H interstitial in the interfacial region of amorphous SiO2 on the (-201) surface of β-Ga2O3, 0.1 Å into the β-Ga2O3 from interface 2, bonded to 1 O at charge +1, bonded to 1 Ga at charge -1 / DFT-HSE06 (remark: one site in one model; its depth differs with its charge; this method missed its lab check) / (+1/-1) charge transition level above the VBM of β-Ga2O3 4.11 eV / transition level below conduction band of β-Ga2O3 (+1/-1) 0.08 eV / Fermi level above the amorphous SiO2 VBM at which charge states +1 and -1 have equal formation energy 4.47 eV / E_CBM(a-SiO2) − ε(+1/-1) 3.00 eV
C on O's site with added H near the interface of amorphous Al2O3 on β-Ga2O3(-201), 0.8 Å into the β-Ga2O3 from interface 1 / DFT-r2SCAN (remark: one site in one model; the passivant doesn't stay bonded at the defect; includes a wider rearrangement of the stack; an unsure charge correction; the same calculation in HSE06 missed its lab check) / (+5/+1) charge transition level above the VBM of β-Ga2O3 1.82 eV